RhCoNi2 (space group C2/m) was studied in GGA-PBE, where its volume equals 11.9 Å³/atom.
ordered In0.5Ga0.5As0.5P0.5 (space group Cm) (-1% isotropic strain within the (010) plane) was studied in GGA-PBEsol, where its lattice constant a equals 13.43 Å, its lattice constant b equals 4.104 Å, its lattice constant c equals 6.990 Å, its density equals 5.086 g/cm³, its mean distance to the nearest neighbour equals 2.426 Å and its shortest distance from Ga to its first shell of neighbours equals 2.343 Å.